Calculated properties

FeCl₂F (C2/c, #15) | r²SCAN+U | crystallographic density Dx 3.05 g cm⁻³ | energy relative to the most stable decomposition products 84 meV atom⁻¹
Ra2MgSi2O7 (P-421m) | DFT-r2SCAN | calculated smallest direct gap 4.64 eV
NbBiBa₂O₆ (R3, #146) | DFT-PBE | crystallographic density Dx 6.90 g cm⁻³ | atomization energy per atom 5.67 eV atom⁻¹
Ga₃TiHf₄ (I4/mcm, #140) | DFT-PBE | ΔEf -0.43 eV atom⁻¹
K2CoPdF6 (P-1), transition: Curie | r²SCAN linear response, mean field | Curie temperature TC in the mean-field approximation (linear-response method) 571 K
In₂AgLiTe₄ (I-42m, #121) | DFT-HSE06 | calculated energy band gap 1.22 eV
gamma′-Co₃Ti | DFT-r2SCAN | calculated energy band gap 0.00 eV
ZnS₂O₇ (C2/c, #15) | G0W0 from r²SCAN | lowest direct Eg^QP (G0W0 from r2SCAN) 8.52 eV | energy difference between the lowest direct and fundamental quasiparticle gaps (G₀W₀, r²SCAN starting point) 0.00 eV